Simulation summary

r2SCAN molecular dynamics predicts that the recoil ejection of GeHSiF3 from the surface of Si<sub>0.5</sub>Ge<sub>0.5</sub>(100)-(2×1):H surface (initially one H per dimer atom) with HF added at a coverage of 3.3 nm⁻² (kick along the outward normal to the group GeHSiF3 as a whole, which has 2 Ge-Ge bonds to the surface and whose Ge lies 3.13 Å below the highest atom, 1.22 nm² cell at 0 K) (remark: not checked against measurements) has a residual outward E<sub>trans</sub> of escaped GeHSiF<sub>3</sub> (est., E<sub>recoil</sub> = 6.279 eV) of 0.15 eV.